| formula | method | remark | result |
|---|---|---|---|
| isolated Ga adatom on single-layer hexagonal BN | r2SCAN+rVV10 | - | minimum adatom–N distance at the TS of the lowest-barrier hop 2.91 Å; transition-state height above the clean surface's topmost atom, for the lowest-barrier hop 2.80 Å; net Bader charge at the saddle point of the lowest-energy hopping path 0.05 e; magnitude of the Hirshfeld atomic spin population N↑ − N↓ of the adatom at the easiest hop's saddle point 0.79 Bohr magnetons |
| isolated Al adatom on the bare ZrN(100) surface | r2SCAN+rVV10 | the program warned about an electronic state | d_min(adatom–N) at the lowest-energy adsorption site 1.96 Å; vertical distance above the outermost atom of the clean surface, at the minimum-energy site 1.81 Å; Bader charge in the most favourable adsorption site 0.03 e; absolute Hirshfeld spin moment of the adatom at its most stable site 0.00 Bohr magnetons |